{"compound": "Fe2PdPtNi4", "space_group": "Pm, monoclinic", "system": "2 + 2 superlattice", "method": "GGA-PBEsol", "calculated VBM–CBM gap [eV]": 0.00}
{"compound": "cubic CsSnBr3", "method": "GW (G0W0 from PBEsol)", "calculated VBM–CBM gap [eV]": 1.26}
{"compound": "ordered AlAs0.5Sb0.5", "space_group": "R3m, rhombohedral", "method": "GGA-PBEsol", "calculated VBM–CBM gap [eV]": 0.32}
{"compound": "β-Mg3As2", "method": "GW (G0W0 from PBEsol)", "calculated VBM–CBM gap [eV]": 1.27, "lab value": "Mg3As2 (cubic, Ia-3): band gap 2.6 eV"}
{"compound": "ordered KBr0.25Cl0.25I0.5", "space_group": "Cm, monoclinic", "system": "1 + 1 superlattice", "method": "GGA-PBEsol", "calculated VBM–CBM gap [eV]": 4.02}
{"compound": "WSeTe", "system": "sheet, two layers, parallel, Se over a hollow", "method": "HSE03", "calculated VBM–CBM gap [eV]": 0.95}
{"compound": "ordered Sc0.5In0.5N", "space_group": "P3m1, trigonal", "system": "2 + 2 superlattice", "method": "r2SCAN meta-GGA", "calculated VBM–CBM gap [eV]": 1.58}
{"compound": "BiSbS3", "system": "sheet, two layers, parallel, S over S", "method": "r2SCAN+D3(BJ)", "calculated VBM–CBM gap [eV]": 1.00}
{"compound": "ordered In0.5Ga0.5Se0.5Te0.5", "system": "sheet, two layers, parallel, Se over Te", "method": "DFT-LDA", "remark": "doubtful: the gap is so narrow that the bands may be crossed or inverted", "calculated VBM–CBM gap [eV]": 0.10}
{"compound": "Bi2Se3", "system": "sheet, two layers, parallel, Se over Se", "method": "HSE06 hybrid DFT", "calculated VBM–CBM gap [eV]": 1.17}
{"compound": "Co2AgPd", "space_group": "P-6m2, hexagonal", "system": "3 + 3 superlattice", "method": "GGA-PBE", "calculated VBM–CBM gap [eV]": 0.00}
{"compound": "InGaS2", "system": "sheet, two layers, turned 180°, S over S", "method": "HSE06 hybrid DFT", "calculated VBM–CBM gap [eV]": 2.59}
{"compound": "ordered In0.5Al0.25Ga0.25N", "space_group": "Cm, monoclinic", "system": "1 + 1 superlattice", "method": "HSE06@PBE", "calculated VBM–CBM gap [eV]": 1.88}
{"compound": "ZrSnS4", "space_group": "P2/m, monoclinic", "method": "HSE03", "calculated VBM–CBM gap [eV]": 0.33}
{"compound": "Pb4MnFeSe4Te2", "space_group": "P3m1", "system": "2 + 2 superlattice", "method": "WC", "calculated VBM–CBM gap [eV]": 0.00}
{"compound": "Hf2GeSiO8", "space_group": "Cmmm", "method": "PBE0", "calculated VBM–CBM gap [eV]": 4.12}
{"compound": "MoSTe", "system": "sheet, two layers, parallel, S over Mo", "method": "HSE06 hybrid DFT", "calculated VBM–CBM gap [eV]": 0.41}
{"compound": "Mg3Sn3S4Se2", "space_group": "P2/m, monoclinic", "system": "1 + 1 superlattice", "method": "DFT-LDA", "calculated VBM–CBM gap [eV]": 0.00}
{"compound": "WS2", "system": "sheet, two layers, parallel, S over S", "method": "PBE+D3(BJ)", "calculated VBM–CBM gap [eV]": 1.65}
{"compound": "Si", "system": "sheet, two layers, parallel, Si over a hollow", "method": "HSE06 hybrid DFT", "calculated VBM–CBM gap [eV]": 0.00}
{"compound": "ordered Mg0.5Zn0.5SnSe2", "space_group": "Pm, monoclinic", "system": "2 + 2 superlattice", "method": "GGA-PBE", "calculated VBM–CBM gap [eV]": 0.47}
{"compound": "TiVCo4Sn2", "space_group": "P4/mmm, tetragonal", "system": "1 + 1 superlattice", "method": "GGA-PBEsol", "calculated VBM–CBM gap [eV]": 0.00}
{"compound": "BiSbSe3", "system": "sheet, two layers, turned 180°, Se over Se", "method": "r2SCAN+rVV10", "calculated VBM–CBM gap [eV]": 0.73}
{"compound": "ordered KTa0.5Nb0.5O3", "space_group": "R3m, rhombohedral", "method": "HSE06@PBE", "calculated VBM–CBM gap [eV]": 4.07, "lab value": "KTa0.5Nb0.5O3 (alloy): band gap 3.6 eV"}